DFT results

ZnAlCrO₄ (space group Imma) | HSE06 | lowering of the HSE06 energy gap when all spins are set parallel: 0.44 eV | FM-state bandgap (HSE06): 4.61 eV
KCrPO₄ (space group Pmn2₁) | HSE06 | lowering of the HSE06 energy gap when all spins are set parallel: 0.04 eV | FM-state bandgap (HSE06): 3.76 eV
Rb₂MgCrF₆ (space group P4/mmm) | HSE06 | lowering of the HSE06 energy gap when all spins are set parallel: 1.41 eV | FM-state bandgap (HSE06): 2.25 eV
MnAlF₅ (space group Cmcm) | HSE06 | lowering of the HSE06 energy gap when all spins are set parallel: 0.27 eV | FM-state bandgap (HSE06): 5.81 eV
FeZrF₆ (space group P1̄) | HSE06 | lowering of the HSE06 energy gap when all spins are set parallel: 0.20 eV | FM-state bandgap (HSE06): 3.73 eV
rock-salt NiO | HSE06 | lowering of the HSE06 energy gap when all spins are set parallel: 1.42 eV | FM-state bandgap (HSE06): 3.05 eV
MnSbSe₂I (space group C2/m) | HSE06 | lowering of the HSE06 energy gap when all spins are set parallel: 0.30 eV | FM-state bandgap (HSE06): 1.54 eV
YCrN2 (space group R-3m) | HSE06 | lowering of the HSE06 energy gap when all spins are set parallel: 1.73 eV | FM-state bandgap (HSE06): 0.47 eV
BaSrMnGaO₅ (space group Cm) | HSE06 | lowering of the HSE06 energy gap when all spins are set parallel: 1.81 eV | FM-state bandgap (HSE06): 0.90 eV